## orthorhombic-I ZrO2 (Pbca)
r²SCAN results
low-frequency dielectric constant: 24
expt.: ZrO2 (phase not stated): static permittivity 25

## rhombohedral CsICl2 (R-3m), conduction-band electrons
HSE06 + spin-orbit coupling results
S at carrier concentration 1e+18 cm⁻³ and T = 900 K: -792 μV K⁻¹
S at carrier concentration 1e+19 cm⁻³ and T = 900 K: -593 μV K⁻¹
S at carrier concentration 1e+20 cm⁻³ and T = 900 K: -395 μV K⁻¹
S at carrier concentration 1e+21 cm⁻³ and T = 900 K: -201 μV K⁻¹

## trigonal Ba3ZrTi2O9 (P-3m1), mobile holes (h⁺)
HSE06 + spin-orbit coupling results
peak thermoelectric power factor per relaxation time at room temperature: 36 ×10¹⁰ W/(m K² s)
peak thermoelectric power factor per relaxation time at 600 K: 61 ×10¹⁰ W/(m K² s)
peak thermoelectric power factor per relaxation time at 900 K: 74 ×10¹⁰ W/(m K² s)

## monoclinic Li4FeSbO6 (C2)
r2SCAN+U results
root-mean-square displacement of antimony atoms along a at 298 K: 0.058 angstrom
b-axis RMS displacement of Sb at 298 K: 0.057 angstrom
u_rms of Sb along c at 298 K: 0.066 angstrom
root-mean-square displacement of oxygen atoms along a at 298 K: 0.077 angstrom
b-axis RMS displacement of O at 298 K: 0.076 angstrom
u_rms of O along c at 298 K: 0.079 angstrom